strontium hexafluorogermanate(110) slab in Fm-3m, 14.9 Å film | r2SCAN+SOC | surface energy 0.58 J/m2
AlIn3PAs3 in Pm, substitutional Pb on the Al site, 1 in 4 | r2SCAN+rVV10+SOC (remark: doubtful: it includes the strain energy of another functional's geometry) | substitution energy 1.85 eV
Ga3In2AsSb4(11-20) slab in R3m, 8.8 Å film | DFT (LDA) | ionization potential 4.75 eV
HfNbSn in I4/mmm, (100) surface, 8.0 Å film | vdW-DF-cx | density of states within about 0.2 eV of the Fermi level 1.244 states/eV per atom
Al3V5 in I-4m2 | DFT-r2SCAN | volume 13.9 Å³/atom
1T-TiSSe, sheet, 1 layer | r2SCAN+D3(BJ) | density of states within about 0.2 eV of the Fermi level 0.227 states/eV per atom
GaTiF5 in C2/c, substitutional Sc on the Ti site, 1 in 4 | DFT (LDA) | net spin moment of the cell 0.999 μB | largest spin moment on one atom 0.350 μB
Ag8Y3, (001) film, about 11 Å thick ({210} on the underlying cubic axes), with Cu for the outermost Ag | HSE12s | density of states within about 0.2 eV of the Fermi level 0.436 states/eV per atom
In2Bi2Te5 in P-3m1, Sn substituting for In, 1 in 8 | MACE-MPA-0 (machine-learned potential) (remark: doubtful: it includes the strain energy of another functional's geometry) | substitution energy -0.09 eV
WSTe, sheet | vdW-DF-cx | ionization potential 5.01 eV
rock-salt yttrium antimonide(001) slab in Fm-3m, 9.2 Å film | DFT-PBEsol | density of states within about 0.2 eV of the Fermi level 0.138 states/eV per atom
InHf2N in R-3m, substitutional As on the N site, 1 in 7 | optB86b-vdW | density of states within about 0.4 eV of the Fermi level 0.396 states/eV per atom
AuKH3 in I4/mmm, substitutional Ca on the K site, 1 in 8 | DFT-HSE06 (remark: doubtful) | net spin moment of the cell 0.000 μB | largest spin moment on one atom 0.000 μB
Al3Ag4(100) slab in C2/m, 11.0 Å film | DFT-PBEsol | mean distance to the nearest neighbour 2.690 Å | distance between the film's outermost nuclei 9.718 Å | shortest distance between two atoms 2.628 Å
Ni2Pt3Co(100) slab in C2/m, 6.5 Å film | EAM (force field) | surface energy 2.36 J/m2
cubic palladium diselenide, substitutional Pb on the Pd site, 1 in 8 | PBEsol+SOC (remark: doubtful) | substitution energy 1.15 eV
SnZrScC(11-20) slab in P-6m2, 6.7 Å film | DFT-PBEsol | work function 3.12 eV
Au2InSn3 in P-6m2 | DFT-r2SCAN | lattice constant a 4.383 Å | lattice constant c 18.02 Å
strontium tetraborate in Pmn21, substitutional Ge on the B site (site 2 of 2), 1 in 16 | r2SCAN-L | net spin moment of the cell 1 μB | largest spin moment on one atom 0.322 μB
Zr3Hf2YN6(100) slab in C2/m, 13.7 Å film | DFT-r2SCAN | mean distance to the nearest neighbour 2.225 Å | distance between the film's outermost nuclei 11.67 Å | shortest distance between two atoms 2.101 Å
Ni2NbSi2 in I4/mmm, substitutional Cu on the Ni site, 1 in 10 | DFT-PBEsol | density of states within about 0.4 eV of the Fermi level 0.502 states/eV per atom
Ga3AuPd2Mg3 in P-62m | WC (remark: doubtful) | density of states within about 0.4 eV of the Fermi level 0.310 states/eV per atom
Mo3Ni2O8 in P63mc, substitutional Fe on the Ni site (4-fold site), 1 in 4 | OFR2 (remark: doubtful: a label or description may not fit the structure that was computed) | density of states within about 0.4 eV of the Fermi level 0.272 states/eV per atom | spin polarisation near the Fermi level -66.71 % | net spin moment of the cell 10 μB | largest spin moment on one atom 3.671 μB
AlRbS2 in C2/c | PET-MAD-S 1.6+D3(BJ) (machine-learned potential) | volume 27.6 Å³/atom